Simulation summary

Q: What does PBEsol (partly with r2SCAN force constants) + T-matrix and Boltzmann transport give for a Sr substitutional on Si in 3C-silicon carbide (1 × 10^20 defects per cm^3, each with charge +2 and 2 unpaired electrons, no phonon scattering by free carriers) (remark: the same calculation in r2SCAN missed its lab check on dopants that give free carriers; the defect's scattering is probably a little low; leaves out scattering by the defect's spin or reorientation; from a small supercell, whose images affect the defect strongly)?
A: The mean defect-induced phonon scattering rate at 2 THz is 140 ns⁻¹, the mean defect-induced phonon scattering rate at 3 THz is 480 ns⁻¹, the mean defect-induced phonon scattering rate at 4 THz is 64 ns⁻¹, the mean defect-induced phonon scattering rate at 6 THz is 64 ns⁻¹, the mean defect-induced phonon scattering rate at 8 THz is 150 ns⁻¹ and the mean defect-induced phonon scattering rate at 12 THz is 120 ns⁻¹.

Q: What does r2SCAN + T-matrix and Boltzmann transport give for a Li substitutional on Ga in monoclinic gallia (Ga tetrahedral site, q = -2, defect density 1e20 cm⁻³, without phonon–carrier scattering) (remark: this method missed its lab check on dopants that give free carriers; the defect's scattering is probably a little low; the change in the bonds probably reaches beyond the atoms calculated)?
A: The mean defect-induced phonon scattering rate at 1.5 THz is 1.3 ns⁻¹, the mean defect-induced phonon scattering rate at 2 THz is 3.9 ns⁻¹, the mean defect-induced phonon scattering rate at 3 THz is 16 ns⁻¹, the mean defect-induced phonon scattering rate at 4 THz is 61 ns⁻¹ and the mean defect-induced phonon scattering rate at 6 THz is 100 ns⁻¹.